Calculated properties

Within B2GP-PLYP-D3(BJ)//ωB97X-D3(BJ), the gas-phase dissociative electron attachment e⁻ + GaMe2F → GaMeF⁻ + CH3 (remark: not checked against measurements) is found to have a thermodynamic threshold (T = 0 K) of 1.58 eV.

the gas-phase ion-pair formation e⁻ + MnMe(CO)4 → MnMe(CO)3⁻ + CO⁺ + e⁻ was studied in ωB97M-V//ωB97X-D3(BJ) (remark: not checked against measurements; the double hybrid and the other functionals disagree), where its thermodynamic threshold (T = 0 K) equals 13.94 eV.

the gas-phase dissociative electron attachment e⁻ + Pt(MeCp) → Pt⁻ + MeCp was studied in r2SCAN-D4//ωB97X-D3(BJ) (remark: not checked against measurements), where its thermodynamic threshold (T = 0 K) equals 0.83 eV.

the gas-phase dissociative electron attachment e⁻ + Se(vinyl)Cl → Se(vinyl) + Cl⁻ was studied in ωB97M-V//ωB97X-D3(BJ) (remark: not checked against measurements), where its thermodynamic threshold (T = 0 K) equals -1.06 eV.

the gas-phase dissociative electron attachment e⁻ + InMe(PH3) → In(PH3) + CH3⁻ was studied in B2GP-PLYP-D3(BJ)//ωB97X-D3(BJ) (remark: not checked against measurements), where its thermodynamic threshold (T = 0 K) equals 2.26 eV.

the gas-phase dissociative ionization e⁻ + InMe(NMe2)2 → InMe(NMe2) + NMe2⁺ + 2 e⁻ was studied in r2SCAN-D4//ωB97X-D3(BJ) (remark: not checked against measurements; a ground state's spin is unsure; the ion is taken intact, though it has a lower isomer), where its thermodynamic threshold (T = 0 K) equals 10.77 eV.

Within ωB97M-V//ωB97X-D3(BJ), the gas-phase dissociative electron attachment e⁻ + IrOF2 → IrF2⁻ + O (remark: not checked against measurements) is found to have a thermodynamic threshold (T = 0 K) of 1.35 eV.

Within CCSD(T)//ωB97X-D3(BJ), the gas-phase dissociative ionization e⁻ + TaCl(OMe) → TaCl⁺ + OCH3 + 2 e⁻ (remark: not checked against measurements; a ground state's spin is unsure) is found to have a thermodynamic threshold (T = 0 K) of 13.00 eV.

Within PBE0-D3(BJ)//ωB97X-D3(BJ), the reaction WClBr(g) + e⁻ → WCl⁻(g) + Br(g) (remark: not checked against measurements; includes a large, rough spin-orbit shift; a ground state's spin is unsure) is found to have a thermodynamic threshold (T = 0 K) of 2.54 eV.

Within r2SCAN-D4//ωB97X-D3(BJ), the gas-phase dissociative electron attachment e⁻ + TaO2(OH) → TaO(OH)⁻ + O (remark: not checked against measurements) is found to have a thermodynamic threshold (T = 0 K) of 5.69 eV.

Within B2GP-PLYP-D3(BJ)//ωB97X-D3(BJ), the gas-phase ion-pair formation e⁻ + InBr3(OMe2) → InBr2(OMe2)⁺ + Br⁻ + e⁻ (remark: not checked against measurements) is found to have a thermodynamic threshold (T = 0 K) of 6.91 eV.

Within ωB97M-V//ωB97X-D3(BJ), the electron-induced dipolar dissociation of gaseous CH$_3$CHF$_2$ into H⁻ and CH$_3$CF$_2$⁺ (parent molecule: 1,1-difluoroethane) (remark: not checked against measurements) is found to have a thermodynamic threshold (T = 0 K) of 11.12 eV.

the gas-phase dissociative ionization e⁻ + GaMe(O2CH) → Ga(O2CH)⁺ + CH3 + 2 e⁻ was studied in r2SCAN-D4//ωB97X-D3(BJ) (remark: not checked against measurements), where its thermodynamic threshold (T = 0 K) equals 10.26 eV.

the gas-phase dissociative ionization e⁻ + GaCpMe → GaCp⁺ + CH3 + 2 e⁻ was studied in PBE0-D3(BJ)//ωB97X-D3(BJ) (remark: not checked against measurements), where its thermodynamic threshold (T = 0 K) equals 8.44 eV.

the gas-phase dissociative electron attachment e⁻ + Co(EtCp)2 → Co(EtCp)⁻ + EtCp was studied in PBE0-D3(BJ)//ωB97X-D3(BJ) (remark: not checked against measurements), where its thermodynamic threshold (T = 0 K) equals 2.81 eV.

the gas-phase dissociative ionization e⁻ + GeMe3(O2CH) → GeMe2(O2CH) + CH3⁺ + 2 e⁻ was studied in PBE0-D3(BJ)//ωB97X-D3(BJ) (remark: not checked against measurements), where its thermodynamic threshold (T = 0 K) equals 13.38 eV.